Simulation summary

* RbMn$_3$O$_6$ (C2/m): HSE06 computed band gap 2.58 eV
* ScMg2SnC (P4/mmm): r2SCAN absolute value of the nuclear quadrupole coupling constant of magnesium 18.8 MHz, highest zero-field quadrupole resonance frequency of the Mg nuclei 5.59 MHz, EFG V$_{zz}$ (Sn) 10.7 ×10²¹ V/m², electric field gradient asymmetry η at the tin nucleus 0.00, EFG V$_{zz}$ (C) -1.85 ×10²¹ V/m², electric field gradient asymmetry η at the carbon nucleus 0.00
* Sc2InSn (P4/mmm): r2SCAN N(E$_F$) with SOC 0.59 per eV per atom
* potassium difluorophosphate (Pnma): r2SCAN elastic constant C$_{11}$ 18.8 GPa, elastic constant C$_{12}$ 21.1 GPa, elastic constant C$_{13}$ 14.5 GPa, elastic constant C$_{22}$ 42.1 GPa, elastic constant C$_{23}$ 19.5 GPa, elastic constant C$_{33}$ 25.8 GPa